First-principles data

SCAN gives WMoN2 (P-6m2) (P-6m2 order with 6% unlike pairs) (remark: doubtful: it includes the strain energy of another functional's geometry) a formation energy of -0.33 eV per atom.

PET-OMat-S (machine-learned potential) gives AlIn3As4 (Cc) a formation energy of -0.28 eV per atom.

WC predicts that LaKTe2 (R-3m) (remark: doubtful: it includes the strain energy of another functional's geometry) has a formation energy of -1.45 eV per atom.

PBE+D3(BJ) gives Bi2Sc4SeTe8 (Cm) a formation energy of -0.88 eV per atom.

SevenNet-0 (machine-learned potential) predicts that CrInCN (P4/mmm) has a formation energy of 0.61 eV per atom.

r2SCAN+rVV10 gives VReS4 (P-6m2) (remark: doubtful: it includes the strain energy of another functional's geometry) a formation energy of -0.75 eV per atom.

GGA-PBEsol predicts that YScAlN3 (P3m1) has a formation energy of -1.63 eV per atom.

GGA-PBE predicts that rock-salt SrO (Fm-3m) has a formation energy of -2.98 eV per atom. When it is measured, the formation enthalpy is -592 kJ/mol (NaCl type, 298 K).

PET-OMat-S (machine-learned potential) predicts that SnGe2Si3N8 (Pm) has a formation energy of -0.49 eV per atom.

r²SCAN predicts that Ti2ZrPb3O9 (P4/mmm) has a formation energy of -2.61 eV per atom.

GGA-PBEsol gives CePtBi (F-43m) a formation energy of -0.87 eV per atom.

SevenNet-l3i5 (machine-learned potential) predicts that SnZnO3 (Cm) has a formation energy of -1.37 eV per atom.

GGA-PBEsol predicts that BaSO3 (P2_1/m) has a formation energy of -2.28 eV per atom. Experimentally, BaSO3 (P21/m) has a formation enthalpy of -282.6 kcal/mol, or -2.451 eV/atom (298 K).

PBE+U predicts that TlNiSnO4 (P-3m1) has a formation energy of -1.05 eV per atom.

GGA-PBE gives NaKCl2 (R-3m) a formation energy of -1.89 eV per atom.

SevenNet-0 (machine-learned potential) predicts that Ni2RuIrSi4 (Pm) has a formation energy of -0.61 eV per atom.